| Compound | Symmetry | Theory | ΔEf [eV/atom] |
|---|---|---|---|
| AlGaPtO5 | P-1, triclinic | r2SCAN meta-GGA | -1.86 |